Computed values

With a collision-limit estimate on r2SCAN-D4//PBE0-D3(BJ), we obtain for the gas-phase reaction Hf(hmds)(OMe)3 → Hf(OMe)3 + hmds (hmds: bis(trimethylsilyl)amido) (remark: not checked against measurements) a log10 of an upper bound on the high-pressure rate constant in s⁻¹ (200 °C) of -26.3, a log10 of an upper bound on the high-pressure rate constant in s⁻¹ (300 °C) of -17.8 and a log10 of an upper bound on the high-pressure rate constant in s⁻¹ (400 °C) of -11.8. Calculations on the gas-phase reaction HfF2(OH)2 → HfF2(OH) + OH with a collision-limit estimate on PBE0-D3(BJ) (remark: not checked against measurements) yield a log10 of an upper bound on the high-pressure rate constant in s⁻¹ (200 °C) of -41.4, a log10 of an upper bound on the high-pressure rate constant in s⁻¹ (300 °C) of -31.2 and a log10 of an upper bound on the high-pressure rate constant in s⁻¹ (400 °C) of -24.0.